Cr₂MnAl (space group No. 71)
functional: r2SCAN
remark: elastically unstable
single-crystal elastic constant C11: 144 GPa

In₇AlAs₈ (space group No. 216)
functional: r2SCAN+rVV10 and r2SCAN
polaron-renormalized hole effective mass: 0.47 m_0

HfVGa (space group No. 74)
functional: r2SCAN
Curie point: 682 K
magnetic transition temperature from mean-field theory (MFT): 1080 K
Curie–Weiss temperature: -170 K
magnon energy bandwidth: 659 meV
stiffness constant D in the magnon dispersion E = Dq²: 3810 meV Å²
micromagnetic exchange stiffness: 8.5 pJ/m

La₂VN₃ (space group No. 15)
functional: r2SCAN
lanthanum 4f band centre (filled states only, Fermi level at zero): -2.78 eV

cubic Cu₃NbS₄ (100)/tetragonal Zn₃P₂ (001) interface
functional: r2SCAN+rVV10
ideal work of separation: 0.60 J/m²
dipole potential step across the interface: 0.34 eV

Li₂CuHgF₈ (space group No. 12)
functional: r2SCAN
Cu 3d electron count per atom (filled states): 8.8
band center ε_3d − E_VBM of occupied Cu states: -2.95 eV
Hg 5d electron count per atom (filled states): 9.5
band center ε_5d − E_VBM of occupied Hg states: -5.27 eV
F 2p electron count per atom (filled states): 5.6
band center ε_2p − E_VBM of occupied F states: -2.79 eV

C₈H₅NO₂ (space group No. 2)
functional: r2SCAN+rVV10 shifted to the HSE06 gap
Abbe's number: 6.8

Mg₂SeS (space group No. 115)
functional: r2SCAN
ordinary refractive index: 2.003
index of refraction for c-polarized light: 2.004